Calculated properties

clean Ir(111) surface, surface Ir atom (bonded to 9 Ir, and to Al of the adsorbate; level with the adsorbate-free surface's top heavy atom) beside intact adsorbed Al(NMe2)3, adsorbate coverage of 0.98 per nm² by r2SCAN+rVV10 => minimum Ir–Ir bond length 2.68 Å, max. Ir-Ir bond distance 2.79 Å, Ir–Al bond length to the adsorbate 2.50 Å